Computed values

According to PBEsol, Nb3TaN4 (C2/m) (at 2.5 GPa) has a mean density of states in a window of roughly ±0.2 eV centred on EF of 0.423 states/eV per atom.
At the revPBE level, CuSO4 (F-43m) shows a mean density of states in a window of roughly ±0.2 eV centred on EF of 0.987 states/eV per atom, a spin polarisation in the vicinity of the Fermi level of -97.05 % and a highest spin moment of any atom of 0.546 μB. In experiments on CuSO4 (CuSO4 type, Pnma), the ordered moment is 0.8 μB (for Cu, neutron diffraction).
According to SCAN, AlPdLi2 (F-43m) has a mean density of states in a window of roughly ±0.2 eV centred on EF of 0.346 states/eV per atom and a mean Fermi speed of 8.898 10⁵ m/s.
At the rev-vdW-DF2 level, Mn2SeTe (P3m1) (on the lattice of Zn2SeTe) (remark: doubtful) shows a mean density of states in a window of roughly ±0.2 eV centred on EF of 0.685 states/eV per atom and a spin polarisation in the vicinity of the Fermi level of -54.12 %.